formula; symmetry; functional; result; experiment
InMgSc2N; No. 123; r2SCAN meta-GGA; "elastic constant (C11) 217 GPa; elastic constant (C12) 52.3 GPa; elastic constant (C13) 58.3 GPa; elastic constant (C33) 161 GPa; elastic constant (C44) 95.0 GPa; elastic constant (C66) 90.9 GPa"; -
Mn2Ti3; No. 123; r2SCAN meta-GGA; "absorption of a small sphere in water (400 to 700 nm) 12 μm²/μm³; absorption of a small sphere in water (700 to 1350 nm) 6.1 μm²/μm³"; -
La2PtAgZn; P21/m; r2SCAN meta-GGA; "elastic constant (C44) 21.1 GPa; elastic constant (C55) 18.9 GPa; elastic constant (C66) 10.3 GPa; elastic constant (C15) -4.0 GPa; elastic constant (C25) 2.2 GPa; elastic constant (C35) 13.3 GPa"; -
Zn3Mg8Ba3; No. 71; r2SCAN meta-GGA; bulk modulus 26 GPa; -
InFeHf2; No. 123; r2SCAN meta-GGA; computed band gap with spin-orbit coupling 0.00 eV; -
Cu2GdLa3O8; No. 99; r²SCAN shifted to the HSE06 gap; "refractive index at long wavelengths 2.27; electronic permittivity 5.14; refractive index at 589 nm 2.45; birefringence at long wavelengths 0.416; birefringence at 589 nm 0.627; onset of direct absorption at 1 per μm 3.03 eV"; -
Ag5Se2F2; No. 12; r2SCAN meta-GGA; "shear modulus 10.2 GPa; Young's modulus 28.8 GPa; Poisson ratio 0.41; density 7.10 g/cm³; hydrostatic bulk modulus 47.6 GPa; universal anisotropy index 20"; -
MgFeAl6Si2O12(BO3)2; Pmc21; r²SCAN+U; volume 11.0 Å³ per atom; -
ZnFeV; No. 156; r2SCAN meta-GGA; "reflectance (450 nm) 54 %; reflectance (550 nm) 59 %; reflectance (633 nm) 57 %; reflectance (650 nm) 57 %"; -
La8Ag; I4/mmm; r2SCAN meta-GGA; "unscreened plasma energy of free electrons 3.20 eV; least unscreened plasma energy over polarisations 2.87 eV; lowest plasmon 9.50 eV; plasmonic quality −ε1/ε2 at 633 nm 0.87; sunlight absorbed by an opaque piece 25 %; daylight through a 10 nm film 20 %"; -
NbVO4; Cmm2; r²SCAN+U; "electron density of states mass 1.4 m_e; effective density of conduction states at 300 K 4e+19 per cm³; distance to the next conduction band of its spin 0.30 eV; hole mass 3.2 m_e; hole density of states mass 3.1 m_e; effective density of valence states at 300 K 1.4e+20 per cm³"; -
Co3Sc; No. 194; r2SCAN meta-GGA; "magnetisation 0.93 T; spin polarisation at Fermi level -61 %"; -
AlZn2Pd5; No. 55; r2SCAN meta-GGA; "colour CIELAB (L*) 83; colour CIELAB (a*) 1; colour CIELAB (b*) 4; colour CIELAB (C*) 4"; -
Li2NpMoO6; R3; r2SCAN meta-GGA; hole mass (along c) 30 m_e; -
Au2Pd3Zr; No. 65; r2SCAN meta-GGA; "unscreened plasma energy of free electrons 4.27 eV; least unscreened plasma energy over polarisations 2.93 eV; lowest plasmon 20.79 eV; sunlight absorbed by an opaque piece 44 %; daylight through a 10 nm film 19 %; width of hyperbolic range 0.00 eV"; -
Zr3Na4S8; No. 166; r2SCAN meta-GGA; electron effective mass 0.87 electron masses; -
Sr3In(BO3)3; R-3; r2SCAN meta-GGA; "mean Bader charge (Sr) 1.66 e; mean Bader charge (In) 2.02 e; mean Bader charge (B) 2.40 e; mean Bader charge (O) -1.57 e"; -
W2MoAl; P42/mmc; r2SCAN meta-GGA; formation energy -0.14 eV per atom; -
Au2CaSrSb2; No. 164; r²SCAN+rVV10; volume 26.3 Å³ per atom; -
CoFe7N2; No. 225; r2SCAN meta-GGA; volume 10.8 Å³ per atom; -
Li2BaAsH; Cmcm; r2SCAN meta-GGA; computed band gap 1.51 eV; -
Ga3Pd2NiMg3; No. 189; r2SCAN meta-GGA; "electrons per atom (filled shells, Ga 4p) 2.6; band centre from the Fermi level (filled shells, Ga 4p) -3.24 eV"; -
AuAg6Ge; No. 38; r2SCAN meta-GGA; "nearest neighbours (Ag–Ag) 2.87 Å; nearest neighbours (Au–Ge) 2.87 Å; nearest neighbours (Ag–Au) 2.89 Å; nearest neighbours (Ag–Ge) 2.89 Å"; -
InTaTiC; No. 164; r2SCAN meta-GGA; "permittivity at 633 nm (ε1) 4.3; permittivity at 633 nm (ε2) 18"; -
SrBaSeS; No. 160; r²SCAN + spin-orbit coupling; "valence split off energy 0.29 eV; valence spin splitting 0.00 meV; conduction spin splitting 0.00 meV"; -
Li4GeSiO6; No. 5; HSE06 hybrid DFT; computed band gap 7.21 eV; -
Al4NiLaGe2; No. 166; r2SCAN meta-GGA; resistivity times mean free path along worst axis 63.4 ×10⁻¹⁶ Ω m²; -
CeFeSi-type TiGdGe; -; r2SCAN meta-GGA; "colour CIELAB (L*) 73; colour CIELAB (a*) -1; colour CIELAB (b*) -1; colour CIELAB (C*) 1"; -
gamma′-tetrairon nitride; No. 221; r2SCAN meta-GGA; "magnetisation 2.33 T; spin polarisation at Fermi level -60 %"; saturation magnetisation 1.75 T (293 K)
MgV3P4O14; No. 14; r²SCAN+U shifted to the HSE06 gap; "refractive index at long wavelengths 1.74; electronic permittivity 3.02; refractive index at 589 nm 1.76; birefringence at long wavelengths 0.023; birefringence at 589 nm 0.027; Abbe number 51"; -
CrLiCs2H6; No. 164; r2SCAN meta-GGA; "mean Bader basin volume (Cs) 38.9 Å³; mean Bader basin volume (Li) 3.5 Å³; mean Bader basin volume (Cr) 11.2 Å³; mean Bader basin volume (H) 12.9 Å³"; -
AuSbP2O8; No. 12; r2SCAN meta-GGA; "hole mass (along b) 5.5 m_e; hole mass (along [101]) 11 m_e"; -